r2SCAN+rVV10 predicts that wurtzite GaN with Zr replacing Ga at the 180° domain wall on (21$\bar{3}$0) (IDB*-type boundary kinked every 2½ cells, advancing by displacement of its kinks, defect in the +1 charge state, 87 Å² of wall per defect) has a shortest Zr bond length at the most stable site at the domain wall of 2.03 angstrom, a QTAIM (Bader) net charge of Zr at its lowest-energy position at the domain wall of 2.32 e, a shortest bond distance around Zr in the more stable domain of 2.05 angstrom and an AIM charge of Zr (Bader partitioning) in the domain of lowest energy of 2.31 e.